{"formula": "Li2CuBiS4", "sg": "I-42m", "xc": "r²SCAN", "remark": "doubtful: the cell and its end members may not have kept one structure", "ΔE_mix vs. I-42m Cu3BiS4 and I-42m Li3BiS4 [meV/atom]": 11.41}